cubic AlFe2Mo (Fm-3m, no. 225) by PET-OMat-S (machine-learned potential) (remark: not the ground state) => lowest zone-center optical phonon frequency (negative if imaginary) 176.9 cm-1
trigonal ZnCdSeTe (P3m1, no. 156) by Stillinger-Weber (force field) => lowest zone-center optical phonon frequency (negative if imaginary) 69.01 cm-1